Simulation summary

## Al2Ga3P3Se3 [Pm]
r²SCAN results
E_f: -0.71 eV per atom

## NaAu2Cl3 [I4/mmm]
HSE06 results
remark: doubtful: it relaxed to a cell whose proportions differ from the given one's by over 8%
E_f: -0.62 eV per atom

## ZrIr2In [I4/mmm]
HSE06 results
E_f: -0.82 eV per atom

## Ca3BSbO3 [P63/mmc]
GGA-PBEsol results
E_f: -2.42 eV per atom

## Hf3TaN4 [P-6m2]
r2SCAN+SOC results
E_f: -1.68 eV per atom

## HfPt2Ga [P63/mmc]
optB88-vdW results
E_f: -0.98 eV per atom

## LaYGe2 [Amm2]
HSE06 results
remark: doubtful: it includes the strain energy of another functional's geometry
E_f: -0.94 eV per atom

## Rb4H2O2BrCl [Pm]
r2SCAN+D3(BJ)-ATM results
remark: doubtful: it includes the strain energy of another functional's geometry
E_f: -1.75 eV per atom

## Zr2CuZn [P4/mmm]
mBEEF results
E_f: -0.23 eV per atom

## YNaSSe [Cmmm]
LDA results
E_f: -1.76 eV per atom

## Y3Sb2Te [P-3m1]
r2SCAN+SOC results
E_f: -1.50 eV per atom

## VNb2Mn3 [P4/mmm]
HSE06 results
E_f: 0.54 eV per atom